We ran DFT (r2SCAN) on LiV₃Se₄ (space group P4̄3m, cubic) and found that its G-modulus is 11 GPa and its modulus of elasticity in tension is 31 GPa.